Simulation summary

1. vitreous Zr2Al2O7, reaction Al-O + H2O → Al-OH + H-O of one molecule with one Al-O bond, mean over 3 typical bonds: r²SCAN on r²SCAN+rVV10 geometries (remark: barely checked against measurements; a learned potential made the glass; probably about 0.2 eV too low, to judge by coupled cluster on molecules; the search is unsure in glasses with a metal; many such bonds gave no path; at some sites the attacked bond doesn't fully break; at some sites a higher saddle may lie on the way) transition-state energy (relative to the free gas and the empty glass) 1.55 eV
2. gaseous VI, name: vanadium monoiodide: B2GP-PLYP-D3(BJ)//ωB97X-D3(BJ) (remark: not checked against measurements; not a one-electron transition, so may not be a spectrum's first strong band) vertical ionization energy 7.21 eV
3. dehydrated amorphous SiO2 with 1.4 free OH groups per nm² and strained, exposed Si atoms, reaction O-H* + HfCl4 → O-HfCl3* + HCl at a full inhibitor layer of butanethiol (bound by BuSH → C4H9S* + H*; 0.7 per nm²), 1.45 nm² cell: r²SCAN+rVV10 (remark: one patch of a glass that a learned potential made; the slab has a lower form) reacting H-Cl distance at the transition state 1.42 Å, reacting Hf-O distance at the transition state 2.02 Å, reacting O-H distance at the transition state 1.40 Å, reacting Hf-Cl distance at the transition state 2.77 Å
4. neutral Cl atom interacting with a neutral Ga atom in vacuum, lowest electronic state found, the interaction energy over the bare nuclei's repulsion: scalar-relativistic r²SCAN (remark: not checked against measurements) screening function (0.5 Å apart) 0.0678, screening function (0.6 Å apart) 0.0444, screening function (0.7 Å apart) 0.0291, screening function (0.8 Å apart) 0.0200, screening function (0.9 Å apart) 0.0142, screening function (1 Å apart) 0.0102